diamond cubic Si in Fd-3m, Zn on Si's site next to interstitial Li, in its lowest form at each charge | r²SCAN | lowest principal value of the elastic dipole (positive if it expands the crystal) (charge -1, Fermi level at the valence band top) 3.6 eV | middle principal value of the elastic dipole (positive if it expands the crystal) (charge -1, Fermi level at the valence band top) 3.6 eV | highest principal value of the elastic dipole (positive if it expands the crystal) (charge -1, Fermi level at the valence band top) 4.8 eV
Rh in Fm-3m, Ga on Rh's site next to a vacancy of Rh, in the lowest form on its migration path | r²SCAN (remark: the same calculation in PBEsol missed its lab check) | lowest principal value of the elastic dipole (positive if it expands the crystal) -8.2 eV | middle principal value of the elastic dipole (positive if it expands the crystal) -8.0 eV | highest principal value of the elastic dipole (positive if it expands the crystal) -7.8 eV